First-principles data

[optB88-vdW//rev-vdW-DF2] N₂O* dissociation to N₂* + O* on CH₂CHCHCH₂/Mo(110) with 1.8 CH₂CHCHCH₂ species/nm², simulation cell of 1.12 nm² in the surface plane (remark: the same calculation in rev-vdW-DF2 missed its lab check on clean surfaces' barriers; the layer rearranges into a higher form than its reference, and a lower one may exist; an adsorbed state may be short-lived; it may split as it lands; the layer has a lower arrangement that the search missed; no saddle, as the path falls straight to the products; the top lies below the separated reactants or products): proposed-path barrier height above the adsorbed initial state = -0.08 eV
[rev-vdW-DF2] WF₆* → WF₅* + F* on I-precovered, Si-terminated tetragonal WSi₂(112) (4.8 I/nm²), simulation cell of 1.24 nm² in the surface plane (remark: this method missed its lab check on clean surfaces' barriers; the surface itself rearranges; the layer rearranges into a higher form than its reference, and a lower one may exist; the barrier may be far too high, as the top wasn't joined to the reactant; no saddle, as the path falls straight to the products): proposed-path barrier height above the adsorbed initial state = 0.79 eV, E_a,app along the proposed path (gas-phase reactant as reference) = 0.57 eV
[RPBE//rev-vdW-DF2] reaction Ni(Me-amd)2* → Ni(Me-amd)* + Me-amd* on Al-terminated Ni2Al3(10-11), Me-amd: N,N'-dimethylacetamidinate (remark: no saddle, as the path falls straight to the products): proposed-path barrier height above the adsorbed initial state = 0.07 eV, E_a,app along the proposed path (gas-phase reactant as reference) = -3.13 eV
[optB88-vdW//rev-vdW-DF2] the reaction O2* → 2 O* on Ru(0001) precovered with 1.3 hfac per nm², 1.59 nm² cell, hfac: hexafluoroacetylacetonate (remark: the same calculation in rev-vdW-DF2 missed its lab check on clean surfaces' barriers; an adsorbed state may be short-lived; it may split as it lands; no saddle was found on the path): proposed-path barrier height above the adsorbed initial state = 0.00 eV
[rev-vdW-DF2] reaction Sc(MeCp)3* → Sc(MeCp)2* + (MeCp)* on Al/Sc-terminated Al3Sc(111) precovered with 6.9 H per nm², simulation cell of 2.03 nm² in the surface plane (remark: this method missed its lab check on clean surfaces' barriers; the surface itself rearranges; the barrier may be too high, as the path starts above the reactants' lowest state; the search may have missed a lower arrangement of the layer; no saddle was found on the path): proposed-path barrier height above the adsorbed initial state = 0.47 eV
[r²SCAN+rVV10//rev-vdW-DF2] the reaction NiCp(NO)* → Ni(Cp)* + NO* on Ni-terminated δ-Ni2Si(100) (axes b < a < c) precovered with 4.8 I per nm², 1.05 nm² cell (remark: the same calculation in rev-vdW-DF2 missed its lab check on clean surfaces' barriers; no saddle was found on the path): proposed-path barrier height above the adsorbed initial state = 0.30 eV, E_a,app along the proposed path (gas-phase reactant as reference) = -1.49 eV
[RPBE//rev-vdW-DF2] dissociation of adsorbed SiH₃Cl into adsorbed SiH₂Cl and H on the Si-terminated C54-TiSi₂(111) surface precovered with 3.7 N(CH₃)₂/nm², simulation cell of 1.36 nm² in the surface plane (remark: an adsorbed state may be short-lived; it may split as it lands; no saddle, as the path falls straight to the products; the reactant is unbound in this method, so this means little): proposed-path barrier height above the adsorbed initial state = 0.81 eV
[r²SCAN+rVV10//rev-vdW-DF2] dissociation of adsorbed AlFI₂ into AlFI* and I* on Al-terminated NiAl(100) (remark: the same calculation in rev-vdW-DF2 missed its lab check; no saddle, as the path falls straight to the products; the top lies below the separated reactants or products): proposed-path barrier height above the adsorbed initial state = -0.09 eV, E_a,app along the proposed path (gas-phase reactant as reference) = -3.24 eV